DFT results

Zn$_{3}$MgS$_{2}$Te$_{2}$ (Pm) by LDA => formation energy -0.69 eV/atom
Zn$_{2}$Ni$_{6}$Ge(10$\bar{1}$0) surface (P$\bar{6}$2m), 17.6 Å thin film by PET-OMat-S (machine-learned potential) => surface energy 1.70 J/m2
Al$_{4}$Sb$_{3}$P (Imma) by r2SCAN => calculated band gap 1.03 eV
Au$_{3}$Pt$_{2}$Ba (P6/mmm) by SG4 (remark: doubtful) => density of states within about 0.4 eV of the Fermi level 0.404 states/eV per atom
AlLaLi$_{2}$O$_{4}$ (I$\bar{4}$2m), zinc dopant on a lithium site, site fraction 1/8 by r2SCAN => lattice constant a 5.225 Å, lattice constant c 6.734 Å, mean distance from the doped site to its 4 nearest neighbours 2.123 Å, change in volume per atom 2.268 %
Ta3V2C5, (100) film, about 9 Å thick ({211} on the underlying cubic axes), with Hf for the outermost Ta by PBEsol => work function 3.66 eV
IrRhNi2 (I-4m2), Au substituting for Ir, 1 in 9 by BEEF-vdW => density of states within about 0.4 eV of the Fermi level 1.552 states/eV per atom
PdCoTiZr, slab model of the (110) surface, ≈8-Å-thick layer, indices in the ordered crystal's lattice basis by PBEsol => density of states within about 0.2 eV of the Fermi level 0.893 states/eV per atom
Ni$_{3}$PtGe$_{4}$ (Pm) by r2SCAN => density of states within about 0.4 eV of the Fermi level 0.315 states/eV per atom
NiZr$_{6}$Si$_{5}$ (C2/m), short dopant–dopant distance by r2SCAN (remark: doubtful) => interaction energy of the pair (negative for attraction) 1.111 eV
Ga$_{8}$Au$_{4}$ReMn$_{3}$ (Fmm2) by PBEsol => density of states within about 0.4 eV of the Fermi level 0.466 states/eV per atom, spin polarisation near the Fermi level -15.14 %, largest spin moment on one atom 2.901 μB, energy of mixing from MnAuGa2 and ReAuGa2 in the Pmma structure -11.49 meV/atom
ScNb2B6 (P-31m), neutral Sc vacancy, 54-atom cell, from the pure elements by LDA (remark: doubtful: it includes the strain energy of another functional's geometry) => formation energy 4.44 eV
Y166 (YMn6Sn6) (P6/mmm, no. 191), iron-on-manganese substitution, substituted fraction x = 1/18 by r2SCAN => density of states within about 0.4 eV of the Fermi level 0.623 states/eV per atom, spin polarisation near the Fermi level -40.27 %, net spin moment of the cell 61.22 μB, largest spin moment on one atom 3.815 μB
Sn$_{2}$ZrHfS$_{8}$ (I$\bar{4}$m2), neutral interstitial hafnium, 24-atom simulation cell by HSE06 => calculated widest gap near the Fermi level 0.514 eV, calculated gap between filled and empty levels 0.514 eV
2H-niobium diselenide, bromine dopant on a selenium site, site fraction 1/16 by SevenNet-l3i5 (machine-learned potential) (remark: doubtful: it includes the strain energy of another functional's geometry) => substitution energy -0.01 eV
Mg2AgAlTe4 (I-42m), Cd substituting for Al, 1 in 5 by HSE06 => calculated widest gap near the Fermi level 2.483 eV, calculated gap between filled and empty levels 0.000 eV
Ta5Nb3C2N2 (P3m1), Sb substituting for Nb (site 1 of 3), 1 in 12 by r2SCAN-L => density of states within about 0.4 eV of the Fermi level 0.403 states/eV per atom
Ir$_{5}$WV$_{4}$ (P4/mmm) by PBEsol => formation energy -0.46 eV/atom
Al$_{4}$AuPdY$_{2}$(010) surface (Amm2), 8.7 Å thin film by HSE06 => calculated band gap 0.00 eV
antiperovskite tetramanganese nitride, indium dopant on a manganese site (12-fold site), site fraction 1/32 by r2SCAN+rVV10 => density of states within about 0.4 eV of the Fermi level 0.702 states/eV per atom, spin polarisation near the Fermi level -41.96 %, net spin moment of the cell 106.2 μB, largest spin moment on one atom 4.010 μB
PtNi3 (C2/m) by MEAM (force field) => volume 12.1 Å³/atom
Ba$_{5}$SbP$_{2}$ (Fmmm), neutral phosphorus-site vacancy, relative to the pure elements, supercell of 32 atoms by vdW-DF-cx (remark: doubtful: it includes the strain energy of another functional's geometry) => formation energy 4.02 eV
BeAs2 (P21/c), (001) surface, 11.0 Å film by HSE06 => ionization potential 5.47 eV
ZnFr$_{2}$Te$_{2}$ (C2/c) by DD-r2SCANH => calculated widest gap near the Fermi level 3.282 eV, calculated gap between filled and empty levels 3.282 eV